| Compound | Case | Method | Remark | Result |
|---|---|---|---|---|
| m-HfO2(-111) surface with mixed hydroxylation, 2.3 bridging and 2.3 terminal OH per nm² | reaction O-H* + Hf(OtBu)4 → O-Hf(OtBu)3* + tBuOH (first ligand exchange), 1.31 nm² cell | HSE06-D3(BJ)//r²SCAN+rVV10 | r2SCAN+rVV10 missed its lab check on barriers; a higher saddle may lie on the way; crowded by its periodic images | activation barrier (from the adsorbed state) 1.10 eV; transition-state energy (relative to the separated reactants) -2.34 eV; reverse barrier (from the adsorbed products) 0.40 eV |
| β-ZrF4(100) with one added ZrF4 unit | ligand transfer F* + TiCl4 → Cl* + TiFCl3, which hands Cl to the added Zr atom (originally bonded to 6 F), 1.54 nm² cell | r²SCAN+rVV10 | this method missed its lab check on barriers; a higher saddle may lie on the way; a lower path may exist; the saddle may be that of another motion | activation barrier (from the adsorbed state) 0.21 eV; transition-state energy (relative to the separated reactants) -0.96 eV; reverse barrier (from an intermediate) 0.09 eV; overall barrier (largest rise from any state to a later one, desorption included) 1.23 eV |
| amorphous SiO2 with 4.1 OH per nm² | etch step (*O)3SiF + CH3F(g) → (*O)2SiF2 + *OCH3 (CH3F breaking the Si-O back bond), at the Si that starts bonded to F at 1.58, O at 1.60, O at 1.61 and O at 1.63 Å, whose 1.63 Å bond breaks, 1.45 nm² cell | r²SCAN+rVV10 | this method missed its lab check on barriers; one patch of a glass that a learned potential made; one site of one small amorphous model; the reference surface relaxed to a lower form; the surface is metastable, as it has a lower form | activation barrier (from the adsorbed state) 2.51 eV; transition-state energy (relative to the separated reactants) 2.08 eV; reverse barrier 3.54 eV; overall barrier (largest rise from any state to a later one) 2.51 eV |
| bilayer-stepped 4H-SiC(0001), otherwise H-saturated | reaction C2H4(g) → C2H4* (addition to dangling bonds; one C atom bonds to the bare site) at a bare C atom at a step's edge, a neighbouring C bears H, 2.62 nm² cell | HSE06-D3(BJ)//r²SCAN+rVV10 | r2SCAN+rVV10 missed its lab check on barriers | activation barrier (from the adsorbed state) 0.34 eV; transition-state energy (relative to the separated reactants) 0.03 eV; reverse barrier 0.71 eV; overall barrier (largest rise from any state to a later one) 0.34 eV |